In₃Ga₂AsBi₄ (#160) by WC (remark: doubtful: it includes the strain energy of another functional's geometry) -> E_form 0.0 eV/atom
In3GaAl2P6 (P-4m2) by DFT-PBEsol -> E_form -0.3 eV/atom